Computed values

zinc-blende InP (space group F-43m), Ce on In's site by r2SCAN+rVV10 -> cerium Bader net charge at a total defect charge of +1 1.73 e, cerium Bader net charge at a total defect charge of 0 1.65 e
c-BN, cerium at the boron position by r2SCAN -> cerium Bader net charge at a total defect charge of +1 1.99 e, cerium Bader net charge at a total defect charge of 0 1.72 e